Computed values

Within DFT (LDA), wurtzite Al0.75Sc0.25N:Hf with 6.25% cation-site substitution and 2.08% of cation sites vacant for charge compensation (zero pressure, one Al32Sc12Hf3N48 SQS) (remark: not checked against measurements) is found to have a lattice parameter a of 3.258 angstrom and a unit-cell dimension along the c axis of 4.851 angstrom.